DFT results

| Crystal | Case | Theory | Remark | Segregation energy relative to the film center (negative if favorable) [eV per La] |
|---|---|---|---|---|
| isolated slab with 6 metal-atom layers built from bulk P42/nmc ZrO₂ in the (101) orientation | indices referred to a 3.6 × 3.6 × 5.2 Å cell, clean surfaces, 2 La substituting for Zr and 1 O vacancy per 45 Å² surface cell, dopants in the top cation layer | LDA on r²SCAN+rVV10 geometries | the same calculation in r2SCAN+rVV10 missed its lab check; the doped film is only metastable with the dopants in the middle | -1.001 |
| a free-standing (001) film of 6 cation layers cut from monoclinic (P21/c) HfO2 | 2×1 cell, bare, doped with 2 La for Hf and 1 O vacancy per 53 Å² cell, dopants in the outermost cation layer | r²SCAN+rVV10 | this method missed its lab check; includes a lasting rearrangement of the host; the doped film is only metastable with the dopants in the middle | -2.010 |
| unsupported 6-cation-layer (100) slab cleaved from ferroelectric o-Hf₀.₅Zr₀.₅O₂ (Pca21) | polar axis c, Hf and Zr in alternate planes, 1×2 cell, bare, doped with 2 La for Hf and 1 O vacancy per 51 Å² cell, dopants in the outermost cation layer at the face with the lower vacuum level before doping | LDA on r²SCAN+rVV10 geometries | the same calculation in r2SCAN+rVV10 missed its lab check; the doped film is only metastable; the doped film is only metastable with the dopants in the middle | -1.390 |